Calculated properties

Calculations on the point defect Mo_W (site 1 of 2) in CoRu5W2 (#38) (1 in 8) with HSE06 yield a density of states within about 0.4 eV of the Fermi energy of 0.612 states/eV per atom.
With PBEsol, we obtain for AuPdZr4 (#123) a volume per atom of 20.0 Å3/atom.